r²SCAN run on Ba2ZrTiN4 (P4mm) finished: arithmetic mean of the Voigt and Reuss shear moduli = 45.96 GPa, VRH Young's modulus = 120.8 GPa, C11 = 176.4 GPa, C12 = 121.9 GPa, C13 = 72.22 GPa